Calculated properties

Task: estimate the HSE06 (partly with r2SCAN force constants) + T-matrix and Boltzmann transport result for a Ba substitutional on C in 4H-silicon carbide [P6$_3$mc] (polytype 4H, C h-site, defect charge +2, spin 2S = 2, no carrier-phonon scattering, N$_{def}$ = 1×10²⁰ cm⁻³) (remark: the same calculation in r2SCAN missed its lab check on dopants that give free carriers; the defect's scattering is probably a little low; leaves out scattering by the defect's spin or reorientation; from a small supercell, whose images affect the defect strongly).
Answer: average phonon-defect scattering rate at 2 THz 8.1 ns⁻¹, average phonon-defect scattering rate at 3 THz 660 ns⁻¹, average phonon-defect scattering rate at 4 THz 38 ns⁻¹, average phonon-defect scattering rate at 6 THz 44 ns⁻¹, average phonon-defect scattering rate at 8 THz 130 ns⁻¹ and average phonon-defect scattering rate at 12 THz 190 ns⁻¹

Task: estimate the rev-vdW-DF2 result for the surface reaction SiH$_3$CH$_3$_ad → SiH$_2$CH$_3$_ad + H_ad on Si-terminated TaSi$_2$(10-12) in the presence of 15.7 coadsorbed F per nm² (surface cell area 1.53 nm²) (remark: the layer has a lower arrangement that the search missed; the surface itself rearranges; counts from the reactant's rearranged layer; the search may have missed a lower arrangement of the layer; may include a further rebuilding of the surface).
Answer: d(Si–H) at the transition state for the bond being cleaved 1.90 Å, rigid-slab imaginary frequency at the first-order saddle point, given as a positive number 162 1/cm, net QTAIM charge on the adsorbate in the transition state -0.10 e and zero-point energy correction to the forward activation energy -0.03 eV

Q: What does rev-vdW-DF2 give for the reaction Ru(cymene)(tmm)* → Ru(cymene)* + tmm* on Ru(0001) precovered with 7.5 NH per nm² (1.59 nm² cell, cymene: p-cymene, tmm: trimethylenemethane) (remark: this method missed its lab check on clean surfaces' barriers; the layer has a lower arrangement that the search missed; the layer rearranges into a lower form than its reference; the clean surface's value is doubtful; only an estimate, as no saddle converged; it binds differently on the clean surface)?
A: The transition-state energy relative to that on the clean surface, both referenced to the gas phase is 2.10 eV.

Task: estimate the r2SCAN on HSE06 geometries result for the N self-interstitial adjacent to a Si substitutional on Al in aluminum nitride (AlN) (charge -1, spin 1/2, about C1 symmetry, nucleus: N with 1 N at 1.47 Å, 1 Si at 1.71 Å and 3 Al at 2.00 to 2.22 Å, part of the defect, 1.71 Å from the atom with the most spin) (remark: this charge is never the stable one).
Answer: quadrupolar coupling constant C$_Q$ for nitrogen-14 5.53 MHz and Voronoi spin population of the atom -0.001 electrons